DFT-r2SCAN gives GaSnO(BO3) (space group Pnma) a stiffness coefficient c11 of 97.7 GPa, a stiffness coefficient c12 of 54.6 GPa, a stiffness coefficient c13 of 63.9 GPa, a stiffness coefficient c22 of 250 GPa, a stiffness coefficient c23 of 77.2 GPa and a stiffness coefficient c33 of 119 GPa.

r2SCAN+rVV10 gives monoclinic ordered SnSe₀.₂₅S₀.₇₅ (space group No. 6) a stiffness coefficient c11 of 36.3 GPa, a stiffness coefficient c12 of 33.5 GPa, a stiffness coefficient c13 of 18.6 GPa, a stiffness coefficient c22 of 82.4 GPa, a stiffness coefficient c23 of 15.5 GPa and a stiffness coefficient c33 of 53.7 GPa.

r2SCAN+U gives monoclinic ZnNiTe₃O₈ (space group No. 5) a stiffness coefficient c44 of 23.9 GPa, a stiffness coefficient c55 of 42.5 GPa, a stiffness coefficient c66 of 20.6 GPa, a stiffness coefficient c15 of -1.3 GPa, a stiffness coefficient c25 of 3.1 GPa and a stiffness coefficient c35 of -2.4 GPa.

DFT-r2SCAN gives tetragonal VPd₉Au₂ (space group No. 123) a stiffness coefficient c11 of 214 GPa, a stiffness coefficient c12 of 166 GPa, a stiffness coefficient c13 of 156 GPa, a stiffness coefficient c33 of 211 GPa, a stiffness coefficient c44 of 75.0 GPa and a stiffness coefficient c66 of 88.2 GPa.

DFT-r2SCAN gives Bi2ScGaO6 (space group P21/c) a stiffness coefficient c44 of 96.1 GPa, a stiffness coefficient c55 of 86.0 GPa, a stiffness coefficient c66 of 66.2 GPa, a stiffness coefficient c15 of -5.1 GPa, a stiffness coefficient c25 of -3.9 GPa and a stiffness coefficient c35 of 10.8 GPa.

r2SCAN+rVV10 predicts that SiBr3 (space group C2/m) has a stiffness coefficient c11 of 19.2 GPa, a stiffness coefficient c12 of 4.2 GPa, a stiffness coefficient c13 of 2.6 GPa, a stiffness coefficient c22 of 19.7 GPa, a stiffness coefficient c23 of 2.7 GPa and a stiffness coefficient c33 of 21.3 GPa.

r2SCAN+U predicts that BaSrCaFeO6 (space group F-43m) has a stiffness coefficient c11 of 235 GPa, a stiffness coefficient c12 of 62.8 GPa and a stiffness coefficient c44 of 40.6 GPa.

DFT-r2SCAN predicts that tetragonal ordered ScIn₀.₂Al₀.₈ (space group No. 123) has a stiffness coefficient c11 of 98.6 GPa, a stiffness coefficient c12 of 66.9 GPa, a stiffness coefficient c13 of 73.9 GPa, a stiffness coefficient c33 of 88.9 GPa, a stiffness coefficient c44 of 88.3 GPa and a stiffness coefficient c66 of 91.3 GPa.

DFT-r2SCAN predicts that monoclinic Y₃CuGe₃ (space group No. 12) has a stiffness coefficient c44 of 76.6 GPa, a stiffness coefficient c55 of 48.4 GPa, a stiffness coefficient c66 of 60.8 GPa, a stiffness coefficient c15 of -7.7 GPa, a stiffness coefficient c25 of 7.5 GPa and a stiffness coefficient c35 of 0.2 GPa.

r2SCAN+rVV10 predicts that trigonal ordered W₀.₂₅Mo₀.₇₅Se₀.₅S₁.₅ (space group No. 156) has a stiffness coefficient c11 of 226 GPa, a stiffness coefficient c12 of 56.0 GPa, a stiffness coefficient c13 of 10.6 GPa, a stiffness coefficient c33 of 49.3 GPa, a stiffness coefficient c44 of 15.7 GPa and a stiffness coefficient c14 of 0.0 GPa.

DFT-r2SCAN gives trigonal Sr₃Mg₂Cu₂As₄ (space group No. 164) a stiffness coefficient c11 of 128 GPa, a stiffness coefficient c12 of 34.6 GPa, a stiffness coefficient c13 of 27.5 GPa, a stiffness coefficient c33 of 95.7 GPa, a stiffness coefficient c44 of 40.9 GPa and a stiffness coefficient c14 of 2.5 GPa.

r2SCAN+rVV10 gives CaLa2N (space group R3m) a stiffness coefficient c11 of 75.7 GPa, a stiffness coefficient c12 of 29.2 GPa, a stiffness coefficient c13 of 14.5 GPa, a stiffness coefficient c33 of 74.0 GPa, a stiffness coefficient c44 of 7.5 GPa and a stiffness coefficient c14 of -1.9 GPa.

DFT-r2SCAN predicts that orthorhombic La₂AgAlS₅ (space group No. 36) has a stiffness coefficient c11 of 147 GPa, a stiffness coefficient c12 of 50.4 GPa, a stiffness coefficient c13 of 49.7 GPa, a stiffness coefficient c22 of 77.2 GPa, a stiffness coefficient c23 of 48.8 GPa and a stiffness coefficient c33 of 96.2 GPa.

DFT-r2SCAN predicts that La8FeNi2 (space group C2/m) has a stiffness coefficient c46 of 0.5 GPa.

DFT-r2SCAN predicts that orthorhombic Ca₂Pt₃Sn₅ (space group No. 62) has a stiffness coefficient c44 of 41.8 GPa, a stiffness coefficient c55 of 38.0 GPa and a stiffness coefficient c66 of 47.9 GPa.

DFT-r2SCAN gives orthorhombic HfNb₂C₂ (space group No. 71) a stiffness coefficient c11 of 443 GPa, a stiffness coefficient c12 of 91.5 GPa, a stiffness coefficient c13 of 112 GPa, a stiffness coefficient c22 of 552 GPa, a stiffness coefficient c23 of 106 GPa and a stiffness coefficient c33 of 341 GPa.